Within PET-MAD-S 1.6 (machine-learned potential), monoclinic B8 Nb1 V7 (C2) ((001) in-plane biaxial strain of +2%) is found to have an energy relative to the unstrained cell of 13.78 meV/atom and a mean in-plane stress, positive in tension of 11.42 GPa.
cubic F6 K1 Sb1 (Fm-3m) (+0.5% [001] uniaxial strain) was studied in LDA, where its energy relative to the unstrained cell equals -0.135 meV/atom and its uniaxial stress, positive in tension equals 0.289 GPa.
Within MACE-MPA-0 (machine-learned potential), rhombohedral Al5 As5 B2 P2 (R3m) ((0001) in-plane biaxial strain of +2%) is found to have an energy relative to the unstrained cell of 7.857 meV/atom and a mean in-plane stress, positive in tension of 3.138 GPa.
rhombohedral Ir1 O12 Y6 (R-3) (+1.5% [0001] uniaxial strain) was studied in MACE-MPA-0 (machine-learned potential), where its energy relative to the unstrained cell equals 1.714 meV/atom and its uniaxial stress, positive in tension equals 2.599 GPa.
cubic Co1 Cr3 (Pm-3n) (+1.6% strain along [001], no Poisson relaxation) was studied in PET-OMat-S (machine-learned potential), where its energy relative to the unstrained cell equals 3.509 meV/atom and its uniaxial stress, positive in tension equals 6.118 GPa.
cubic Ba1 F6 Sn1 (Fm-3m) (under biaxial strain of +1.6% in the (111) plane, other dimensions fixed) was studied in GGA-PBEsol, where its energy relative to the unstrained cell equals 2.322 meV/atom and its mean in-plane stress, positive in tension equals 1.338 GPa.
Within GGA-PBEsol, Rb2HgF6 (Fm-3m) (-0.8% uniaxial strain along [001]) is found to have an energy relative to the unstrained cell of -0.060 meV/atom and a uniaxial stress, positive in tension of 0.095 GPa.
BaScAgSe3 (P21/m) (+1.6% biaxial strain in the (001) plane, other dimensions held) was studied in PET-OMat-S (machine-learned potential), where its energy relative to the unstrained cell equals 3.840 meV/atom and its mean in-plane stress, positive in tension equals 1.402 GPa.
tetragonal Ag1 Cu1 (P4/mmm) (-2.25% strain along [110], no Poisson relaxation) was studied in EAM (force field), where its energy relative to the unstrained cell equals 4.672 meV/atom and its uniaxial stress, positive in tension equals -4.658 GPa.
NbMo3CN3 (P3m1) (+2.4% biaxial strain in the (0001) plane, other dimensions held) was studied in SevenNet-0 (machine-learned potential), where its energy relative to the unstrained cell equals 24.12 meV/atom and its mean in-plane stress, positive in tension equals 14.14 GPa.
orthorhombic Al1 Hf2 Nb1 (Cmcm) (-1% [001] uniaxial strain) was studied in MACE-MPA-0 (machine-learned potential), where its energy relative to the unstrained cell equals 0.938 meV/atom and its uniaxial stress, positive in tension equals -1.591 GPa.
Within Stillinger-Weber (force field), rhombohedral Hg2 S3 Te1 Zn2 (R3m) ((11-20) in-plane biaxial strain of -0.5%) is found to have an energy relative to the unstrained cell of 0.433 meV/atom and a mean in-plane stress, positive in tension of -0.554 GPa.